harmonic transition-state theory on RPBE//rev-vdW-DF2 run on CCHOH(ads) → CCHO(ads) + H(ads) on the Ru(0001) surface finished: log10(kf/s⁻¹) at 200 °C = 7.2, log10(kf/s⁻¹) at 300 °C = 8.3, log10(kf/s⁻¹) at 400 °C = 9.1, log₁₀(k_−1/s⁻¹), reverse step, per site with θ = 1 for each reacting adsorbate, T = 300 °C = 7.9
harmonic transition-state theory on optB88-vdW//rev-vdW-DF2 run on surface reaction MoHF4(ads) + H(ads) → MoF4(ads) + H2(ads) on Mo(110) (remark: the same calculation in rev-vdW-DF2 missed its lab check on barriers; only an estimate, as no saddle converged) finished: log10 of the forward rate constant in s⁻¹ at 200 °C, per site at unit coverages = -6.8, log10 of the forward rate constant in s⁻¹ at 300 °C, per site at unit coverages = -3.4, log10 of the forward rate constant in s⁻¹ at 400 °C, per site at unit coverages = -1.1, log₁₀(k_−1/s⁻¹), reverse step, per site with θ = 1 for each reacting adsorbate, T = 300 °C = 0.0
harmonic transition-state theory on r2SCAN+rVV10//rev-vdW-DF2 run on reaction Rh(acac)(cod)* → Rh(acac)* + cod* on Rh(111) precovered with 3.8 NH per nm², 1.57 nm² cell, acac: acetylacetonate, cod: 1,5-cyclooctadiene (remark: the same calculation in rev-vdW-DF2 missed its lab check on clean surfaces' barriers; DFT didn't follow the whole path; the slab's lower magnetic state isn't used; may be too fast, as any rise to the separated fragments isn't counted) finished: log10(kf/s⁻¹) at 200 °C = -9.9, log10(kf/s⁻¹) at 300 °C = -5.6, log10(kf/s⁻¹) at 400 °C = -2.6, log10(sr) at 300 °C, with sr the reactive sticking coefficient without blocking by the layer = -3.1